Simulation summary

At the PET-OMat-S (machine-learned potential) level, the (110) surface of zinc-blende AlP in F-43m (13.5 Å film) shows a surface energy of 0.89 J/m².